Computed values

Q: What does DFT-PBEsol give for orthorhombic intermetallic MnInAl in No. 69?
A: The a is 5.531 Å, the b-axis lattice constant is 8.414 Å, the unit-cell parameter c is 9.145 Å, the mass per unit volume is 6.140 g/cm³, the mean distance to the closest neighbouring atom is 2.569 Å and the shortest bond length from In to its first coordination sphere is 2.672 Å.